Crystal & System & Theory & Average antimony–oxygen bond length [Å] & Closest intermolecular Sb···O contact [Å] & Shortest intermolecular antimony–antimony contact distance [Å] & Shortest intermolecular oxygen–oxygen contact distance [Å] \\
\hline
solid Sb4O6 (SMILES [O]1[Sb]2[O][Sb]3[O][Sb]1[O][Sb]([O]2)[O]3) & molecular crystal, space group Fd-3m, 2 formula units per primitive cell & rev-vdW-DF2 & 2.015 & 2.88 & 3.94 & 2.94 \\